r2SCAN run on C49 ZrSi2(001) / 7 atomic planes of N-terminated rock-salt TiN(111) / C49 ZrSi2(001) junction, written from the bottom layer up, lattice-matched with 4:15:4 surface cells, strains up to 3.8%, close-packed rows misoriented by 5° at the lower interface and 5° at the upper (remark: an idealized interface; a lower structure may exist) finished: areal net Bader charge density of the lower ZrSi2 slab = 14.0 e/nm², Bader charge per area on the TiN (positive = electron deficit) = -28.0 e/nm², Bader net charge per unit area, upper ZrSi2 = 14.0 e/nm²